Computed values

DFT (PBE) predicts that AlIn3 (space group Pm-3m) has a bulk modulus of 40 GPa. PET-OMat-S (machine-learned potential) gives hexagonal Co6 Ge1 Si5 Ti1 (space group P-6m2) a bulk modulus of 199 GPa. DFT (PBE) gives orthorhombic As1 In3 P1 Sb1 (space group Imm2) a bulk modulus of 47 GPa. DFT (PBEsol) predicts that tetragonal As1 Na6 P1 S8 (space group P-4) (remark: doubtful: the cell is unstable against strain in DFT) has a bulk modulus of 26 GPa. PET-OMat-S+D3(BJ) (machine-learned potential) gives monoclinic Al1 As1 Ga2 In2 P4 (space group Cm) a bulk modulus of 72 GPa. PET-OMAD-S (machine-learned potential) gives rhombohedral Hg1 Se1 Te1 Zn1 (space group R3m) a bulk modulus of 47 GPa. AM05 predicts that cubic Ag1 Br4 Cu3 (space group P-43m) has a bulk modulus of 42 GPa. PET-OMAD-S (machine-learned potential) gives In3AlGa2P5As (space group P1) a bulk modulus of 69 GPa.